DFT results

CCCHC(C)O adsorbate on Rh(100) by rev-vdW-DF2 -> shortest adsorbate-to-substrate C–Rh bond distance 1.91 Å, longest intra-adsorbate C-C bond length 1.54 Å, C–H bond distance in the adsorbate 1.09 Å, C–O bond distance in the adsorbate 1.21 Å